compound & method & remark & result \\
\hline
amorphous Nb66Ti21Ta13 oxide & r²SCAN+rVV10 & a learned potential made the glass; this method failed its lab check; its conductivities tend to be low & κ_AF at 100 K 0.398 W/m-K; κ_AF at 150 K 0.546 W/m-K; κ_AF at 200 K 0.649 W/m-K; κ_AF at 250 K 0.724 W/m-K; κ_AF at 400 K 0.849 W/m-K; κ_AF at 500 K 0.890 W/m-K \\
glassy (SiO₂)₀.₉₇₄(B₂O₃)₀.₀₂₆ & r²SCAN+rVV10 & a learned potential made the glass; this method failed its lab check; its conductivities tend to be low & κ_AF at 600 K 1.16 W/m-K \\
glassy Al₀.₇₆Zr₀.₂₄O₀.₈₁N₀.₅₄ & r²SCAN+rVV10 & a learned potential made the glass; this method failed its lab check; its conductivities tend to be low & κ_AF at 600 K 1.44 W/m-K \\
glassy Ag₂₅Se₇₅ (at.%) & r²SCAN+rVV10 & a learned potential made the glass; this method failed its lab check; its conductivities tend to be low & κ_AF at 600 K 0.194 W/m-K \\
glassy (HfO₂)₀.₇₄₂(Ta₂O₅)₀.₂₅₈ & r²SCAN+rVV10 & a learned potential made the glass; this method failed its lab check; its conductivities tend to be low & κ_AF at 100 K 0.376 W/m-K; κ_AF at 150 K 0.514 W/m-K; κ_AF at 200 K 0.621 W/m-K; κ_AF at 250 K 0.702 W/m-K; κ_AF at 400 K 0.839 W/m-K; κ_AF at 500 K 0.883 W/m-K \\
glassy Ge₄₀Te₃₇S₂₃ & r²SCAN+rVV10 & a learned potential made the glass; this method failed its lab check; its conductivities tend to be low & κ_AF at 600 K 0.160 W/m-K \\
glassy (Al₂O₃)₀.₆₁₃(ZrO₂)₀.₃₈₇ & r²SCAN+rVV10 & a learned potential made the glass; this method failed its lab check; its conductivities tend to be low & κ_AF at 100 K 0.487 W/m-K; κ_AF at 150 K 0.756 W/m-K; κ_AF at 200 K 0.964 W/m-K; κ_AF at 250 K 1.12 W/m-K; κ_AF at 400 K 1.38 W/m-K; κ_AF at 500 K 1.47 W/m-K \\
glassy (In₂O₃)₀.₉₅(Al₂O₃)₀.₀₅ & r²SCAN+rVV10 & a learned potential made the glass; this method failed its lab check; its conductivities tend to be low & κ_AF at 600 K 0.879 W/m-K \\
glassy Si₂₄C₄₈N₁₁H₁₇ (at.%, mass density 2.018 g cm⁻³) & r²SCAN+rVV10 & a learned potential made the glass; this method failed its lab check; its conductivities tend to be low & κ_AF at 100 K 0.356 W/m-K; κ_AF at 150 K 0.544 W/m-K; κ_AF at 200 K 0.679 W/m-K; κ_AF at 250 K 0.774 W/m-K; κ_AF at 400 K 0.925 W/m-K; κ_AF at 500 K 0.973 W/m-K \\
glassy (HfO₂)₀.₆₃(SiO₂)₀.₃₇ & r²SCAN+rVV10 & a learned potential made the glass; this method failed its lab check; its conductivities tend to be low & κ_AF at 100 K 0.342 W/m-K; κ_AF at 150 K 0.460 W/m-K; κ_AF at 200 K 0.548 W/m-K; κ_AF at 250 K 0.613 W/m-K; κ_AF at 400 K 0.726 W/m-K; κ_AF at 500 K 0.765 W/m-K \\
glassy (TiO₂)₀.₅₁(BaO)₀.₄₉ & r²SCAN+rVV10 & a learned potential made the glass; this method failed its lab check; its conductivities tend to be low & κ_AF at 100 K 0.323 W/m-K; κ_AF at 150 K 0.409 W/m-K; κ_AF at 200 K 0.469 W/m-K; κ_AF at 250 K 0.512 W/m-K; κ_AF at 400 K 0.584 W/m-K; κ_AF at 500 K 0.607 W/m-K \\
glassy (Al₂O₃)₀.₅₇₅(ZrO₂)₀.₄₂₅ & r²SCAN+rVV10 & a learned potential made the glass; this method failed its lab check; its conductivities tend to be low & κ_AF at 600 K 1.54 W/m-K \\
amorphous Ge24As10Te58Se8 & r²SCAN+rVV10 & a learned potential made the glass; this method failed its lab check; its conductivities tend to be low & κ_AF at 600 K 0.125 W/m-K \\
glassy (HfO₂)₀.₅₂(TiO₂)₀.₄₈ & r²SCAN+rVV10 & a learned potential made the glass; this method failed its lab check; its conductivities tend to be low & κ_AF at 100 K 0.413 W/m-K; κ_AF at 150 K 0.598 W/m-K; κ_AF at 200 K 0.741 W/m-K; κ_AF at 250 K 0.847 W/m-K; κ_AF at 400 K 1.02 W/m-K; κ_AF at 500 K 1.08 W/m-K \\
amorphous La43Al22Hf18Zr17 oxynitride with 46% N & r²SCAN+rVV10 & a learned potential made the glass; this method failed its lab check; its conductivities tend to be low & κ_AF at 600 K 0.820 W/m-K \\
amorphous Zr28Hf27La23Ti22 oxide & r²SCAN+rVV10 & a learned potential made the glass; this method failed its lab check; its conductivities tend to be low & κ_AF at 100 K 0.415 W/m-K; κ_AF at 150 K 0.582 W/m-K; κ_AF at 200 K 0.707 W/m-K; κ_AF at 250 K 0.795 W/m-K; κ_AF at 400 K 0.936 W/m-K; κ_AF at 500 K 0.979 W/m-K \\
glassy Si₁₃C₆₅H₂₂ (at.%, mass density 2.106 g cm⁻³) & r²SCAN+rVV10 & a learned potential made the glass; this method failed its lab check; its conductivities tend to be low & κ_AF at 100 K 0.364 W/m-K; κ_AF at 150 K 0.576 W/m-K; κ_AF at 200 K 0.752 W/m-K; κ_AF at 250 K 0.894 W/m-K; κ_AF at 400 K 1.17 W/m-K; κ_AF at 500 K 1.27 W/m-K \\
glassy (Bi₂O₃)₀.₆₁₈(Ga₂O₃)₀.₂(PbO)₀.₁₈₂ & r²SCAN+rVV10 & a learned potential made the glass; this method failed its lab check; its conductivities tend to be low & κ_AF at 600 K 0.486 W/m-K \\
amorphous Ti80Nb12Pb8 oxide & r²SCAN+rVV10 & a learned potential made the glass; this method failed its lab check; its conductivities tend to be low & κ_AF at 100 K 0.454 W/m-K; κ_AF at 150 K 0.671 W/m-K; κ_AF at 200 K 0.829 W/m-K; κ_AF at 250 K 0.942 W/m-K; κ_AF at 400 K 1.13 W/m-K; κ_AF at 500 K 1.18 W/m-K \\
amorphous Al54Y32Sr14 oxynitride with 12% N & r²SCAN+rVV10 & a learned potential made the glass; this method failed its lab check; its conductivities tend to be low & κ_AF at 600 K 1.02 W/m-K \\
glassy (Ta₂O₅)₀.₂₆₆(TeO₂)₀.₇₃₄ & r²SCAN+rVV10 & a learned potential made the glass; this method failed its lab check; its conductivities tend to be low & κ_AF at 600 K 0.637 W/m-K \\
glassy (In₂O₃)₀.₆(Al₂O₃)₀.₄ & r²SCAN+rVV10 & a learned potential made the glass; this method failed its lab check; its conductivities tend to be low & κ_AF at 100 K 0.409 W/m-K; κ_AF at 150 K 0.556 W/m-K; κ_AF at 200 K 0.661 W/m-K; κ_AF at 250 K 0.735 W/m-K; κ_AF at 400 K 0.855 W/m-K; κ_AF at 500 K 0.893 W/m-K \\
glassy Ge₂₅Te₇₅ (at.%) & r²SCAN+rVV10 & a learned potential made the glass; this method failed its lab check; its conductivities tend to be low & κ_AF at 600 K 0.128 W/m-K \\
amorphous C80Si20 at 2.629 g/cm³ & r²SCAN+rVV10 & a learned potential made the glass; this method failed its lab check; its conductivities tend to be low & κ_AF at 600 K 1.74 W/m-K \\
glassy (Ta₂O₅)₀.₇₂₄(SiO₂)₀.₂₇₆ & r²SCAN+rVV10 & a learned potential made the glass; this method failed its lab check; its conductivities tend to be low & κ_AF at 600 K 0.738 W/m-K \\
amorphous C87Si13 at 2.571 g/cm³ & r²SCAN+rVV10 & a learned potential made the glass; this method failed its lab check; its conductivities tend to be low & κ_AF at 600 K 2.10 W/m-K \\
glassy (ZrO₂)₀.₇₉₅(Sc₂O₃)₀.₁₃₃(Al₂O₃)₀.₀₃₆(Nb₂O₅)₀.₀₃₆ & r²SCAN+rVV10 & a learned potential made the glass; this method failed its lab check; its conductivities tend to be low & κ_AF at 600 K 1.30 W/m-K \\
glassy Ge₆Si₁₀Te₄₉Se₃₅ & r²SCAN+rVV10 & a learned potential made the glass; the alloy has partly unmixed; this method failed its lab check; its conductivities tend to be low & κ_AF at 100 K 0.114 W/m-K; κ_AF at 150 K 0.118 W/m-K; κ_AF at 200 K 0.120 W/m-K; κ_AF at 250 K 0.121 W/m-K; κ_AF at 400 K 0.122 W/m-K; κ_AF at 500 K 0.122 W/m-K \\
glassy (SiO₂)₀.₅₆₆(Al₂O₃)₀.₂₅₈(ZrO₂)₀.₁₇₆ & r²SCAN+rVV10 & a learned potential made the glass; this method failed its lab check; its conductivities tend to be low & κ_AF at 100 K 0.434 W/m-K; κ_AF at 150 K 0.622 W/m-K; κ_AF at 200 K 0.758 W/m-K; κ_AF at 250 K 0.857 W/m-K; κ_AF at 400 K 1.03 W/m-K; κ_AF at 500 K 1.09 W/m-K \\
glassy Si₅₆N₁₅H₂₉ (at.%, mass density 2.368 g cm⁻³) & r²SCAN+rVV10 & a learned potential made the glass; this method failed its lab check; its conductivities tend to be low & κ_AF at 100 K 0.360 W/m-K; κ_AF at 150 K 0.481 W/m-K; κ_AF at 200 K 0.557 W/m-K; κ_AF at 250 K 0.608 W/m-K; κ_AF at 400 K 0.687 W/m-K; κ_AF at 500 K 0.712 W/m-K \\
amorphous Si44Se56 & r²SCAN+rVV10 & a learned potential made the glass; this method failed its lab check; its conductivities tend to be low & κ_AF at 600 K 0.193 W/m-K \\
glassy (In₂O₃)₀.₅₇₆(MgO)₀.₃₀₅(Al₂O₃)₀.₁₁₉ & r²SCAN+rVV10 & a learned potential made the glass; this method failed its lab check; its conductivities tend to be low & κ_AF at 600 K 0.899 W/m-K \\